formula, space group, method, remark, enthalpy of mixing ΔH_mix from the R3 end members Bi2FeAlO6 and As2FeAlO6 [meV atom⁻¹]
BiAsFeAlO6, R3, LAK, doubtful: it includes the strain energy of another functional's geometry, 26.72